Calculated properties

crystal, space group, functional, net magnetic moment μ [Bohr magnetons per atom]
cubic MnRu, "Pm-3m, cubic", DFT-PBEsol, 1.52